DFT results

crystal  case  theory  WBI of the Ge–Sn bond to the leaving group  central Ge atomic charge (IAO) [e]  leaving-tin IAO charge [e]  forming-bond Ge–O Wiberg index
second transition state in the aqueous oxidation of the Ge-Sn bond of GeF3-SnH3 (a cluster model of GeSn) by H2O2  3 further explicit waters, etchant at 1 mol/L, multistep oxidation; at this point: Ge-O forms and Sn-O breaks  ωB97M-V/SMD//B3LYP-D4  0.80  1.35  0.67  0.12